Calculated properties

DFT-PBEsol gives CsCl-type AlRh (remark: doubtful) a D(E) averaged from about 0.4 eV below to about 0.4 eV above EF of 0.300 states/eV per atom.

BLYP gives tetragonal TiTaRuCo in P4mm a D(E) averaged from about 0.4 eV below to about 0.4 eV above EF of 0.916 states/eV per atom, a DOS spin polarization near EF of 2.39 % and a largest local magnetic moment (spin contribution) of 1.045 Bohr magnetons.

PBE+SOC gives an Y-on-Zr substitution (Y_Zr) in a sheet of ZrSeTe (14.3% Y-doped) a D(E) averaged from about 0.4 eV below to about 0.4 eV above EF of 0.204 states/eV per atom.

DFT-PBEsol gives monoclinic TiTaSi₄ in P2₁/m a D(E) averaged from about 0.4 eV below to about 0.4 eV above EF of 0.405 states/eV per atom.